Computed values

Q: What does PBE+D2 give for a sheet of NbMoS4 (Pmma) (1 layer)?
A: The density of electronic states g(E) within roughly 0.2 eV on either side of the Fermi level is 0.487 states/eV per atom.

Q: What does PBEsol give for a neutral vacancy on the Hg sublattice (V<sub>Hg</sub>) (site 2 of 3) in Cd<sub>3</sub>Hg<sub>3</sub>S<sub>2</sub>Se<sub>4</sub> (P3m1) (relative to the pure elements, supercell of 36 atoms)?
A: The formation enthalpy is 2.08 eV.

Q: What does PBE0@PBE give for the (111) surface of cubic diamond (C) (H-terminated 10.3 Å slab)?
A: The E<sub>vac</sub> − E<sub>CBM</sub> is 0.43 eV.

Task: estimate the PBE result for A15 Nb<sub>3</sub>Ge (Pm-3n) (remark: doubtful: the average over energy may be far from the value at the Fermi level itself, and can even change the other way).
Answer: density of electronic states g(E) within roughly 0.4 eV on either side of the Fermi level 1.018 states/eV per atom